First-principles data

rev-vdW-DF2 run on WF6(g) + 3/2 CH3OH(g) → W(s) + 3/2 CO(g) + 6 HF(g) (remark: this method missed its lab check, putting depositions too far uphill) finished: reaction energy without zero-point or thermal corrections = 5.13 eV, reaction free energy ΔG(T = 200 °C, pi = 1 bar for each gas) = 1.48 eV, reaction free energy ΔG(T = 300 °C, pi = 1 bar for each gas) = 0.79 eV, reaction free energy ΔG(T = 400 °C, pi = 1 bar for each gas) = 0.09 eV
optB88-vdW//rev-vdW-DF2 run on reaction 2 Ni(iPr-dad)2(g) + 3/2 [Al(N(CH3)2)3]2(g) → Ni2Al3(s) + 9 CH3NCH2(g) + 8 CH3CCH(g) + 8 HCN(g) + 33/2 H2(g), iPr-dad: 1,4-diisopropyl-1,4-diazabutadiene (remark: this method missed its lab check, putting depositions too far uphill) finished: reaction energy without zero-point or thermal corrections = 45.48 eV, reaction free energy ΔG(T = 200 °C, pi = 1 bar for each gas) = 11.55 eV, reaction free energy ΔG(T = 300 °C, pi = 1 bar for each gas) = 5.67 eV, reaction free energy ΔG(T = 400 °C, pi = 1 bar for each gas) = -0.24 eV
optB88-vdW//rev-vdW-DF2 run on reaction Pt(MeCp)(CH3)3(g) + 26 O3(g) → Pt(s) + 9 CO2(g) + 26 O2(g) + 8 H2O(g) (remark: this method missed its lab check, putting depositions too far uphill) finished: reaction energy without zero-point or thermal corrections = -90.37 eV, reaction free energy ΔG(T = 200 °C, pi = 1 bar for each gas) = -100.69 eV, reaction free energy ΔG(T = 300 °C, pi = 1 bar for each gas) = -102.94 eV, reaction free energy ΔG(T = 400 °C, pi = 1 bar for each gas) = -105.13 eV